Simulation summary

ScVF₆ in Fm3̄m, neutral missing vanadium atom (Va_V), 32-atom host supercell, chemical potentials taken from the elemental phases / WC (remark: doubtful: it includes the strain energy of another functional's geometry) / defect formation energy: 9.13 eV
MgRh₆SiAs₃ in P6̄m2, neutral antisite magnesium on the arsenic sublattice (MgAs), 33-atom host supercell, chemical potentials taken from the elemental phases / r2SCAN+SOC (remark: doubtful: it includes the strain energy of another functional's geometry) / defect formation energy: 1.04 eV
Y₂SnC in R3̄m, neutral missing tin atom (VSn), 28-atom host supercell, chemical potentials taken from the elemental phases / r2SCAN / defect formation energy: 1.64 eV
Co₄Ni₃ in P6₃/m, neutral missing nickel atom (VNi), supercell of 28 atoms, under nickel-rich conditions / r2SCAN / defect formation energy: 1.72 eV
Cs₂WClBr₅ in I4mm, neutral tungsten interstitial (Wᵢ), 36-atom host supercell, chemical potentials taken from the elemental phases / rev-vdW-DF2 (remark: doubtful: it includes the strain energy of another functional's geometry) / defect formation energy: 3.04 eV
PdRh₂S₄ in I4₁/amd, neutral missing rhodium atom (VRh), 28-atom host supercell, chemical potentials taken from the elemental phases / PET-MAD-S 1.6 (machine-learned potential) / defect formation energy: 3.44 eV
FePtNi₂ in P4/mmm, neutral missing platinum atom (VPt), 32-atom host supercell, chemical potentials taken from the elemental phases / PBEsol / defect formation energy: 2.44 eV
Bi2S3 in P-1, neutral S vacancy (4-fold site), 30-atom cell, S-rich / PET-OMat-S (machine-learned potential) / defect formation energy: 1.47 eV
RuRhAl₁₂ in Amm2, neutral nitrogen interstitial (Nᵢ), 28-atom host supercell, chemical potentials taken from the elemental phases / PET-OMAD-S (machine-learned potential) (remark: doubtful) / defect formation energy: -1.57 eV
ScZn2 in P-62m, neutral Sc vacancy, 27-atom cell, Sc-rich / r2SCAN+D3(BJ) / defect formation energy: 2.91 eV
Y₈As₃Te₄Se in R3̄m, neutral missing arsenic atom (VAs), 32-atom host supercell, chemical potentials taken from the elemental phases / SevenNet-l3i5 (machine-learned potential) / defect formation energy: 3.75 eV
Hf₂Zn₃In in Fmmm, neutral missing zinc atom (VZn) (next to 6 Hf, 1 In and 4 Zn), 36-atom host supercell, chemical potentials taken from the elemental phases / PBEsol / defect formation energy: 1.87 eV
V₂CrGaO₆ in R3, neutral vanadium interstitial, 40-atom host supercell, chemical potentials taken from the elemental phases / r2SCAN (remark: doubtful) / defect formation energy: 1.02 eV
Sr3Al2MoO9 in P-3m1, neutral O vacancy (next to 1 Al and 1 Mo), 45-atom cell, from the pure elements / r2SCAN+rVV10 (remark: doubtful: it includes the strain energy of another functional's geometry) / defect formation energy: 5.23 eV
CaPdIn₅ in P4/mmm, neutral missing indium atom (VIn) (12-fold site), 28-atom host supercell, chemical potentials taken from the elemental phases / PBEsol / defect formation energy: 1.04 eV
Ca₂Ni₃AlSi₄ in P4̄m2, neutral missing silicon atom (VSi) (site 3 of 3), 30-atom host supercell, chemical potentials taken from the elemental phases / PET-OMat-S (machine-learned potential) / defect formation energy: 1.71 eV
Mg₆GaSn in P4/mmm, neutral antisite gallium on the magnesium sublattice (GaMg) (next to 4 Ga and 8 Mg), 32-atom host supercell, chemical potentials taken from the elemental phases / LDA / defect formation energy: -0.16 eV
LiZnCl₃, neutral missing chlorine atom (VCl) (2-fold site) in a sheet, 40-atom host supercell, chemical potentials taken from the elemental phases / r2SCAN / defect formation energy: 3.91 eV
Nb₃V₂N₅ in P6̄m2, neutral missing nitrogen atom (Va_N) (next to 3 Nb and 3 V), 40-atom host supercell, chemical potentials taken from the elemental phases / mBEEF (remark: doubtful: it includes the strain energy of another functional's geometry) / defect formation energy: 4.11 eV
Zr3N2 in R-3c, neutral Zr vacancy, 30-atom cell, N-rich / r2SCAN / defect formation energy: 1.41 eV
ordered In₀.₇₅Al₀.₂₅As₀.₅Sb₀.₅ in Pmm2, neutral antisite indium on the antimony sublattice (InSb) (next to 4 In), 32-atom host supercell, chemical potentials taken from the elemental phases / PET-OMat-S (machine-learned potential) / defect formation energy: 1.13 eV
Ga7P4As2Sb in Cm, neutral Ga vacancy (site 7 of 7), 42-atom cell, from the pure elements / vdW-DF2 (remark: doubtful: it includes the strain energy of another functional's geometry) / defect formation energy: 3.07 eV
Ti₆PdSn in Pm3̄, neutral antisite titanium on the tin sublattice (TiSn), 32-atom host supercell, chemical potentials taken from the elemental phases / r2SCAN+D3(BJ)-ATM+SOC (remark: doubtful: it includes the strain energy of another functional's geometry) / defect formation energy: 1.93 eV
Zr₆NiGa₂ in P6̄2m, neutral missing zirconium atom (VZr) (14-fold site), 27-atom host supercell, chemical potentials taken from the elemental phases / r2SCAN / defect formation energy: 2.88 eV